Computed values

We ran r²SCAN on Zn₄CaGe₃ [P4/mmm, tetragonal] and found that its absorption cross section per particle volume (C_abs/V) for a small sphere immersed in water, 400 to 700 nm is 8.8 μm²/μm³ and its absorption cross section per particle volume (C_abs/V) for a small sphere immersed in water, 700 to 1350 nm is 3.6 μm²/μm³.

When TiAlN₂ [P4/mmm, tetragonal] is calculated with r²SCAN, the absorption cross section per particle volume (C_abs/V) for a small sphere immersed in water, 400 to 700 nm is 29 μm²/μm³ and the absorption cross section per particle volume (C_abs/V) for a small sphere immersed in water, 700 to 1350 nm is 16 μm²/μm³.